At the SevenNet-0+D3(BJ) (machine-learned potential) level, a neutral La-on-Sr antisite in SrLaAsS in R3m (28-atom cell, from the pure elements) shows a formation energy E<sub>f</sub> of -0.64 eV.
According to HSE06, a (110) film of CuAl5 (about 9 Å thick ({111} on the underlying cubic axes)) has a WF of 3.87 eV.